| formula | symmetry | system | functional | result |
|---|---|---|---|---|
| Nb₄Ta₅ | Fmmm | - | r2SCAN+D3(BJ) | density of states within about 0.4 eV of the Fermi energy 1.270 states/eV per atom |
| Ga₄PdSc | P2₁/m | Ga-site Zn (ZnGa) (5-fold site), 1 in 16 | PBEsol | substitutional energy 0.16 eV |
| ordered Zr₂.₅Ti₂.₅Ge₃ | Amm2 | - | HSE06 | density of states within about 0.4 eV of the Fermi energy 0.402 states/eV per atom |
| Sc10Sb3Te3 | P-62m | In substituting for Sc (next to 3 Sb, 2 Sc and 3 Te), 1 in 20 | PBEsol | substitutional energy 1.73 eV |